Calculated properties

When ytterbium hafnium oxide (YbHfO3) in Pnma, orthorhombic is calculated with r2SCAN, the magnetic moment per atom is 0.00 μB/atom. We ran r2SCAN on AuAsSe in Cm and found that its magnetic moment per atom is 0.00 μB/atom. We ran r2SCAN on Mg2Ga5 intermetallic in I4/mmm, tetragonal and found that its magnetic moment per atom is 0.00 μB/atom. We ran r2SCAN on barium hafnium niobium nitride (Ba2HfNbN4) in P4mm, tetragonal and found that its magnetic moment per atom is 0.00 μB/atom. When BaCuIn6 intermetallic in P4/mmm, tetragonal is calculated with r2SCAN, the magnetic moment per atom is 0.00 μB/atom. When Zn2PtTe2I4 in P-3m1, trigonal is calculated with vdW-DF3-opt2, the magnetic moment per atom is 0.00 μB/atom. When cerium palladium nitride (CePdN) in P4/nmm, tetragonal is calculated with r2SCAN, the magnetic moment per atom is 0.00 μB/atom. We ran PBE on ScRhZn2 intermetallic in Fm-3m, cubic and found that its magnetic moment per atom is 0.00 μB/atom. When CuAuSn2 intermetallic in P-3m1, trigonal is calculated with r2SCAN, the magnetic moment per atom is 0.00 μB/atom. When Zr6MoTe2 in P-62m is calculated with r2SCAN (remark: the magnetic order is undecided), the magnetic moment per atom is 0.13 μB/atom. We ran r2SCAN on lithium gold nitride (Li3AuN4) in R-3m, rhombohedral and found that its magnetic moment per atom is 0.00 μB/atom. When CeNF in F-43m, cubic is calculated with r2SCAN, the magnetic moment per atom is 0.00 μB/atom.